Formula  Symmetry  Functional  Shear modulus G [GPa]  Young's modulus [GPa]  lab value
MgCa3Se4  P4/mmm, No. 123  r2SCAN  37  91  -
FeSr2O3  Immm, No. 71  r2SCAN  58  147  -
SnCaSr  Pnma, No. 62  r2SCAN+rVV10  22  54  -
CuHfGeAs  P4/nmm, No. 129  r2SCAN  75  188  -
AgLi3  Pmmn, No. 59  r2SCAN  10  28  -
TiCrTe4  C2/m, No. 12  r2SCAN  13  32  -
NaCl-type mercury(II) telluride  -  r2SCAN+rVV10  19  53  HgTe (F-43m): shear modulus 14.6 GPa (290 K, Hill average from single-crystal stiffnesses), Young's modulus 39.4 GPa (290 K, Hill average from single-crystal stiffnesses)
Nb2Sn3Co3Li4O16  Cm, No. 8  r2SCAN+U  63  164  -
magnesium orthogermanate (Mg2GeO4)  P-3m1, No. 164  r2SCAN  68  172  Mg2GeO4 (spinel, Fd-3m): shear modulus 110 GPa (single crystal, 298 K)
WTi2Si2  P4/mbm, No. 127  r2SCAN  125  308  -
Ge2Sb2Se5  P-3m1  r2SCAN+rVV10  28  68  -
Pb2ReHf6  P-62m, No. 189  r2SCAN+rVV10  42  112  -